First-principles data

| crystal | symmetry | system | method | remark | result |
|---|---|---|---|---|---|
| (100) VReSi4 surface | C2/m | 7.7 Å film | PBE | - | DOS within ~0.2 eV of EF 0.658 states/eV per atom |
| (110) TiNbRu2 surface | P4/mmm | 6.6 Å film | PBE | - | DOS within ~0.2 eV of EF 0.770 states/eV per atom |
| RuAl2 | P-3m1 | - | PBE | - | DOS within ~0.2 eV of EF 0.602 states/eV per atom |
| CoPt3Ni2 | P4/mmm | (110) surface, 5.7 Å film | LDA | - | DOS within ~0.2 eV of EF 1.713 states/eV per atom; spin polarization ratio near the Fermi energy -32.43 %; largest atomic spin magnetic moment 1.929 μB |
| L10 PdAu | P4/mmm | (110) surface, 6.0 Å film | PBE | - | DOS within ~0.2 eV of EF 1.104 states/eV per atom |
| (11-20) ordered W0.5Mo0.5N surface | P-6m2 | 4.3 Å film | r2SCAN+rVV10 | - | DOS within ~0.2 eV of EF 0.602 states/eV per atom |
| MnP-type iridium monosilicide | - | - | PBE | - | DOS within ~0.2 eV of EF 0.400 states/eV per atom |
| (001) eta-AuSn4 surface | Ccce | 6.7 Å film | revPBE | - | DOS within ~0.2 eV of EF 0.559 states/eV per atom |
| (11-20) rhombohedral bismuth surface | R-3m | 13.7 Å film | PBEsol | - | DOS within ~0.2 eV of EF 0.323 states/eV per atom |
| (11-20) ordered NiAs0.5Sb0.5 surface | P-6m2 | 7.5 Å film | r2SCAN | - | DOS within ~0.2 eV of EF 0.565 states/eV per atom |
| CaCuP | P6_3/mmc | - | PBEsol | - | DOS within ~0.2 eV of EF 0.166 states/eV per atom |
| (110) PtNiGeSi surface | Pmc2_1 | 9.1 Å film | LDA | - | DOS within ~0.2 eV of EF 0.372 states/eV per atom |
| (010) Ag2CuSn surface | P2_1/m | 4.6 Å film | PBEsol+D3(BJ) | - | DOS within ~0.2 eV of EF 0.464 states/eV per atom |
| (110) PbBi surface | P4/mmm | 10.0 Å film | PBE | doubtful: the k-mesh, or the interpolation on it, may be too coarse | DOS within ~0.2 eV of EF 0.651 states/eV per atom |
| (11-20) AlCu surface | P-6m2 | 6.9 Å film | LDA | - | DOS within ~0.2 eV of EF 0.352 states/eV per atom |
| PtNi3Al4 | Cmmm | - | r2SCAN | - | DOS within ~0.2 eV of EF 0.355 states/eV per atom |